Computed values

With PBEsol, we obtain for V_Fe⁰ (next to 11 Fe and 3 Rh) in rhombohedral RhFe7 [R-3m, no. 166] (cell size N_atoms = 32) a density of states N(E) averaged over approximately EF ± 0.4 eV of 0.994 states/eV per atom, a spin polarization near EF of 8.32 %, a net spin magnetization integrated over the cell of 67.45 μ_B and a largest local magnetic moment (spin contribution) of 2.596 μ_B.
With B3LYP, we obtain for AgNCO [R-3] a theoretical maximum bandgap in the neighbourhood of the Fermi energy of 4.487 eV and a theoretical energy gap between occupied and unoccupied states of 4.487 eV.
Calculations on tetragonal FeMnZrP2 [I-4m2, no. 119] with r2SCAN yield a density of states N(E) averaged over approximately EF ± 0.4 eV of 0.538 states/eV per atom.
Calculations on Sc_Ti in tetragonal RuMo2Ti2 [I4/mmm, no. 139] (on 1 of 10 sublattice sites) with PBEsol yield a ΔE_sub of 0.70 eV.
Calculations on Bi substituting for Sn in Hf6MnSn2 [P-62m] (1 in 6) with r2SCAN yield a density of states N(E) averaged over approximately EF ± 0.4 eV of 0.823 states/eV per atom.
With r2SCAN, we obtain for monoclinic AgYCa2Se4 [P2/m, no. 10] a θD from elastic constants of 278.0 K.
Calculations on V_Cu⁰ in trigonal Al4CuNi [P-3m1, no. 164] (relative to the pure elements, supercell of 24 atoms) with LDA (remark: doubtful: it includes the strain energy of another functional's geometry) yield a formation energy of 1.13 eV.
With PET-MAD-S 1.6 (machine-learned potential), we obtain for monoclinic VNb3N5 [Cm, no. 8] a volume of 10.8 Å3/atom.
Calculations on the (10-10) surface of SrPd2Ga [P63/mmc] (11.3 Å film) with HSEsol yield a density of states N(E) averaged over approximately EF ± 0.2 eV of 0.451 states/eV per atom.
Calculations on tetragonal AlNb14Ti [P4/mmm, no. 123] with PBEsol+DMFT yield a max. long-lived d moment (PM state) of 0.216 μ_B and a highest instantaneous on-site magnetic moment of the d electrons of 1.754 μ_B.
With HSE06, we obtain for Hf_Nb in Z-phase CrNbN (on 1 of 8 sublattice sites) a ΔE_sub of -0.94 eV.
With MACE-MPA-0 (machine-learned potential), we obtain for Ge_In (site 1 of 6) in trigonal In3N2As [P3m1, no. 156] (on 1 of 18 sublattice sites) a ΔE_sub of -0.20 eV.
With MACE-MPA-0 (machine-learned potential), we obtain for In_Ga⁰ (site 1 of 2) in orthorhombic Ga3InSb4 [Pmm2, no. 25] (relative to the pure elements, supercell of 32 atoms) a formation energy of 0.14 eV.
With PBEsol, we obtain for Ga_Zn in cubic ZnNi4Mg [F-43m, no. 216] (on 1 of 4 sublattice sites) a ΔE_sub of -0.30 eV.
With HSE06, we obtain for trigonal In3Ir2(0001) [P-3m1, no. 164] (film thickness 5.5 Å) (remark: doubtful: it includes the strain energy of another functional's geometry) a surface energy per unit area of 1.15 J/m^2.
With HISS, we obtain for tetragonal CoLaSb2(100) [P4/nmm, no. 129] (film thickness 6.5 Å) (remark: doubtful: it includes the strain energy of another functional's geometry) a surface energy per unit area of 0.89 J/m^2.
With PBEsol, we obtain for V_Hf⁰ (site 2 of 2) in monoclinic NbHf2TiC4 [P2/m, no. 10] (relative to the pure elements, supercell of 32 atoms) a formation energy of 7.90 eV.
With PBEsol, we obtain for tetragonal Co8Fe(100) [I4/mmm, no. 139] (film thickness 14.8 Å) a surface energy per unit area of 2.97 J/m^2.
With HSE06, we obtain for monoclinic Ta3Sc2C4(001) [C2/m, no. 12] (film thickness 6.9 Å) (remark: doubtful: it includes the strain energy of another functional's geometry) a surface energy per unit area of 1.83 J/m^2.
With MACE-MPA-0 (machine-learned potential), we obtain for monoclinic Tl3Cs2Cl5 [C2/m, no. 12] a volume of 39.2 Å3/atom.
Calculations on Ar_i⁰ in tetragonal Al4CoRh2 [P4/mmm, no. 123] (relative to the pure elements, supercell of 28 atoms) with PBEsol yield a formation energy of 4.89 eV.
Calculations on Cu_Ni⁰ (site 6 of 7) in orthorhombic CuNi14Co [Amm2, no. 38] (relative to the pure elements, supercell of 48 atoms) with PBEsol yield a formation energy of 0.17 eV.
With N12, we obtain for Zr substituting for Hf in Hf2Nb2Ti3C7 [R-3m] (16.7% Zr) a density of states N(E) averaged over approximately EF ± 0.4 eV of 0.236 states/eV per atom.
Calculations on Ga_Al (6-fold site) in monoclinic Al7Mg2Ca3 [C2/m, no. 12] (on 1 of 21 sublattice sites) with PBEsol yield a ΔE_sub of -0.17 eV.
Calculations on Ag_In in cubic InCoRhSc [F-43m, no. 216] (on 1 of 8 sublattice sites) with MS-PBEl yield a density of states N(E) averaged over approximately EF ± 0.4 eV of 0.361 states/eV per atom.
With r2SCAN, we obtain for Ag substituting for Cu in chalcopyrite CuBSe2 [I-42d] (1 in 10) a unit-cell edge length a of 5.328 Å, a lattice parameter c of 9.653 Å, a mean dopant–neighbour distance over the 4 closest atoms of 2.536 Å and a change in average atomic volume of 1.385 %.
With PBEsol, we obtain for the (11-20) surface of MgPt2Zn2Ga2 [R-3m] (8.6 Å film) a density of states N(E) averaged over approximately EF ± 0.2 eV of 0.375 states/eV per atom.
Calculations on orthorhombic Sn3CuAu2(110) [Cmcm, no. 63] (film thickness 8.3 Å) with r2SCAN+SOC yield a density of states N(E) averaged over approximately EF ± 0.2 eV of 0.426 states/eV per atom.
With LDA, we obtain for a 2D sheet of monoclinic vanadium trichloride [C2/m, no. 12] (thickness 1 layer) a work function Φ of 5.88 eV.
Calculations on SrFeOsO6 [P312] with HSEsol (remark: doubtful) yield a net magnetization of 0.00 μB per atom.
Calculations on Sn substituting for In (4-fold site) in Ba2Mg4In3Ga [C222] (1 in 9) with PBEsol yield a unit-cell edge length a of 6.804 Å, a lattice parameter b of 6.771 Å, a lattice parameter c of 12.21 Å, a mean dopant–neighbour distance over the 4 closest atoms of 2.862 Å and a change in average atomic volume of -0.187 %.
Calculations on the (101) surface of Hf2Ti4In2C [I4/mmm] (19.6 Å film) with r2SCAN yield a mean nearest-neighbor separation of 2.329 Å, a vertical distance between the film's topmost and bottommost nuclei of 17.87 Å and a smallest interatomic separation of 2.076 Å.